[r2SCAN+rVV10] polar orthorhombic (Pca21) HfO2 with La on 12.5% of the cation sites and Nb on 12.5% of the cation sites, stress-free, one quasi-random Hf24La4Nb4O64 cell, uniform polarization reversal through the tetragonal structure (remark: this method missed its lab check; real films switch at far lower fields): intrinsic coercive field from the path's steepest slope (forward) = 5.6 MV/cm, intrinsic coercive field from the path's steepest slope (backward) = 9.6 MV/cm